First-principles data

Within DFT (PBEsol), intermetallic Mn<sub>5</sub>Fe (Cmmm, #65) (remark: doubtful) is found to have a Poisson's ratio (Hill) of 0.237, a polycrystalline P-wave velocity of 6.532 km/s, a transverse acoustic velocity v<sub>T</sub> in polycrystalline form of 3.835 km/s and a θ<sub>D</sub> from the mean sound velocity of 576.6 K.